First-principles data

Formula  Space group  Theory  Density [g/cm3]  Mean NN distance [angstrom]  Cell parameter a [angstrom]  c [angstrom]  Mean Mg-site bond distance (CN = 2) [angstrom]
MgRbK3P2  R3m  r2SCAN  1.813  2.948  5.770  27.54  2.378